Simulation summary

Formula & Symmetry & Method & Formation energy [eV per atom] \\
\hline
Zn$_{2}$(BO$_{3}$)Br & No. 167 & DFT (r2SCAN) & -1.85 \\
Ag2AlBS4 & I-4 & DFT (r2SCAN) & -0.61 \\
Pd2Zn5 & P4/mbm & DFT (r2SCAN) & -0.33 \\
La$_{2}$Pd$_{4}$AgGa$_{3}$ & No. 115 & DFT (r2SCAN) & -0.76 \\
C28H26CuN4O10 & P-1 & r2SCAN+rVV10 & -0.32 \\
Rb$_{3}$Pm$_{3}$PaS$_{8}$ & No. 166 & r2SCAN+rVV10 & -2.09 \\
Ca$_{2}$Cu$_{3}$ZnAl$_{4}$ & No. 115 & DFT (r2SCAN) & -0.28 \\
Hf$_{5}$CoZn$_{4}$ & No. 123 & DFT (r2SCAN) & -0.26 \\
Ca$_{3}$Ce$_{2}$UN$_{6}$ & No. 12 & DFT (r2SCAN) & -1.58 \\
HoCrO4 & I41/a & r2SCAN+U & -2.81 \\
Sc$_{3}$InAl$_{2}$ & No. 123 & DFT (r2SCAN) & -0.50 \\
SrAg3Au2 & P6/mmm & DFT (r2SCAN) & -0.36 \\
Zr$_{3}$Pd$_{4}$As$_{4}$ & No. 6 & DFT (r2SCAN) & -0.93 \\
EuCu4Ga & Cmmm & DFT (r2SCAN) & -0.22 \\
LaNi$_{2}$BiAs & No. 129 & DFT (r2SCAN) & -0.67 \\
Au$_{12}$Zn$_{6}$Ge & No. 148 & DFT (r2SCAN) & -0.11 \\